Crystal; Space group; Functional; Density [g/cm³]; Energy above competing phases [meV/atom]; Cohesive energy [eV/atom]; measured
palmierite-type Sr3P2O8; -; r2SCAN meta-GGA; 4.52; -48; 5.85; density = 4.53 g/cm³ (trigonal)
Sn2K2O3; Pmmn; r2SCAN meta-GGA; 4.11; -54; 3.98; Sn2K2O3 (rhombohedral, R-3m): density = 3.98 g/cm³